DFT results

We ran GGA-PBEsol on the (0001) surface of VIr3 (space group P63/mmc) (4.3 Å film) and found that its surface energy is 2.84 J/m².
We ran r²SCAN on the (101) face of O4 Si1 Zn2 (space group I4̄2m, No. 121) (thickness t = 12.1 Å) and found that its surface energy is 0.79 J/m².
We ran GGA-PBEsol on the (010) face of As1 Ga4 N3 (space group Cm, No. 8) (thickness t = 8.4 Å) and found that its surface energy is 0.60 J/m².
We ran HSE on the (100) face of Ga1 Rh1 V2 (space group I4/mmm, No. 139) (thickness t = 10.3 Å) (remark: doubtful: it includes the strain energy of another functional's geometry) and found that its surface energy is 2.48 J/m².
When the (101) face of Pt1 Ta1 (space group P4/mmm, No. 123) (thickness t = 9.2 Å) is calculated with GGA-PBEsol, the surface energy is 2.46 J/m².
When the (100) surface of NbPt3 (space group Pmmn) (6.8 Å film) is calculated with GGA-PBEsol, the surface energy is 2.08 J/m².
We ran r²SCAN on the (110) face of Ag1 Cu2 La8 (space group C2/m, No. 12) (thickness t = 5.0 Å) and found that its surface energy is 0.81 J/m².
We ran GGA-PBEsol on the (100) face of Al1 Ba1 F1 Si1 (space group P4/nmm, No. 129) (thickness t = 12.6 Å) and found that its surface energy is 0.75 J/m².
When the (100) face of Ag4 Au1 In1 (space group Cmmm, No. 65) (thickness t = 4.1 Å) is calculated with GGA-PBEsol, the surface energy is 1.06 J/m².
When the (0001) face of Co4 Ni3 (space group P6₃/m, No. 176) (thickness t = 9.9 Å) is calculated with PET-OMat-S (machine-learned potential), the surface energy is 2.06 J/m².
When the (010) face of Au1 Cu5 (space group Cmmm, No. 65) (thickness t = 11.0 Å) is calculated with EAM (force field), the surface energy is 1.43 J/m².
When the (311) face of Ba1 Bi3 (space group Pm3̄m, No. 221) (thickness t = 7.6 Å) is calculated with GGA-PBEsol, the surface energy is 0.45 J/m².
When the (100) face of Hf2 N5 V1 Zr2 (space group C2/m, No. 12) (thickness t = 13.7 Å) is calculated with HISS (remark: doubtful: it includes the strain energy of another functional's geometry), the surface energy is 3.07 J/m².
When the (100) surface of triclinic IrTe2 (space group P-1) (9.1 Å film) is calculated with PET-OMat-S (machine-learned potential), the surface energy is 0.72 J/m².
We ran r2SCAN+rVV10 on the (100) face of Mn1 Pt2 Sc1 (space group I4/mmm, No. 139) (thickness t = 6.1 Å) (remark: doubtful: it includes the strain energy of another functional's geometry) and found that its surface energy is 1.92 J/m².
When the (001) face of P4 W1 (space group C2/c, No. 15) (thickness t = 8.1 Å) is calculated with r2SCAN+SOC, the surface energy is 1.08 J/m².